Computed values

Task: estimate the PET-MAD-S 1.6 (machine-learned potential) result for PdTl2Br4Cl2 in I4/mmm (remark: doubtful: the cell and its end members may not have kept one structure).
Answer: energy of mixing from PdTl2Cl6 and PdTl2Br6 in the Fm-3m structure 0.987 meV/atom